When Rb2AuTaSe4 in Fddd, no. 70 is calculated with r2SCAN+rVV10, the mean Rb Bader volume is 28.8 Å^3, the mean Au Bader volume is 26.5 Å^3, the mean Ta Bader volume is 15.3 Å^3 and the mean Se Bader volume is 37.5 Å^3. When Cs2PbBr6 in Fm-3m, no. 225 is calculated with r2SCAN+rVV10, the mean Cs Bader volume is 37.9 Å^3, the mean Pb Bader volume is 18.4 Å^3 and the mean Br Bader volume is 37.7 Å^3. We ran DFT (r2SCAN) on MgAg5 in Amm2, no. 38 and found that its PDOS(EF) of silver 4d orbitals per eV per atom of Ag is 0.035. When MgHfRhPt in F-43m is calculated with DFT (r2SCAN), the λ_dip (reflectance) is 520 nm and the R at the reflectance dip is 33 %. When Hf2VFeAl2 in Amm2, no. 38 is calculated with DFT (r2SCAN), the spontaneous magnetization is 0.19 T and the spin polarisation at the Fermi level is -5 %. We ran DFT (r2SCAN) on Sr2PtAu3 in Pmm2, no. 25 and found that its (ρλ)_max (worst transport axis) is 36.3 ×10⁻¹⁶ Ω m². When Cu3Au-type VPt3 is calculated with DFT (r2SCAN), the per-atom electron population of the occupied V(3d) states is 3.7, the normalized first moment of the occupied V 3d projected density of states about EF is -2.17 eV, the per-atom electron population of the occupied Pt(5d) states is 8.9 and the normalized first moment of the occupied Pt 5d projected density of states about EF is -3.89 eV. We ran r2SCAN+SOC on NaBaScCl6 in P-31c and found that its VB spin splitting is 0.00 meV, its spin-splitting coefficient αVB is 0.00 eV Å, its conduction band spin-splitting energy is 0.00 meV and its coefficient α of the linear-in-k spin splitting in the conduction band is 0.00 eV Å.